Task: estimate the HSE result for cubic Fr$_2$RbCeCl$_6$ in Fm$\bar{3}$m.
Answer: calculated band gap 4.33 eV